Simulation summary

Task: estimate the SCAN result for a neutral Y vacancy in LiYPo2 (R-3m) (28-atom cell, from the pure elements) (remark: doubtful: it includes the strain energy of another functional's geometry).
Answer: defect formation energy 5.39 eV

Task: estimate the r²SCAN result for Nb$_{4}$InGaB$_{2}$ (P-6m2).
Answer: lattice parameter along the a axis 3.221 Å and unit-cell edge length c 14.09 Å

Q: What does GGA-PBEsol give for Ti$_{5}$MoSi$_{2}$ (P-4m2)?
A: The atomic volume is 14.8 Å3/atom.

Task: estimate the r2SCAN+D3(BJ) result for Zr2VSe6 (R-3).
Answer: atomic volume 23.6 Å3/atom

Q: What does r²SCAN give for Ta substituting for Hf (15-fold site) in Hf3AlN (Cmcm) (1 in 18)?
A: The electronic density of states near the Fermi level (within about 0.4 eV) is 0.442 states/eV per atom.

Q: What does r²SCAN give for Co substituting for W (6-fold site) in W2As3 (C2/m) (1 in 12)?
A: The electronic density of states near the Fermi level (within about 0.4 eV) is 0.349 states/eV per atom.

Task: estimate the OFR2 result for MgIrP (Pnma) (remark: doubtful: it includes the strain energy of another functional's geometry).
Answer: heat of formation -0.62 eV atom⁻¹

Task: estimate the BEEF-vdW result for the (101) facet of Ca$_{2}$LaZn$_{3}$ (P4/mmm) (10.3 Å film).
Answer: WF 3.19 eV

Q: What does HSE06 give for the (100) facet of In$_{2}$PAs (Pmn2$_{1}$) (10.6 Å film)?
A: The E$_{surf}$ is 0.62 J/m^2.

Task: estimate the HSE06 result for the (11-20) facet of La$_{4}$InGa$_{3}$ (R-3m) (13.3 Å film).
Answer: calculated band gap 0.00 eV

Q: What does HSEsol give for Re substituting for Sn in Sr2SnO4 (P42/ncm) (1 in 4)?
A: The calculated E$_{LUMO}$ − E$_{HOMO}$ is 2.290 eV, the net magnetic moment of the simulation cell (spin only) is 3 Bohr magnetons and the maximum local spin moment is 1.677 Bohr magnetons.

Task: estimate the HSE06 result for a neutral missing S atom in BaZnS$_{2}$O$_{8}$ (P-3) (36-atom cell, from the pure elements).
Answer: defect formation energy 14.78 eV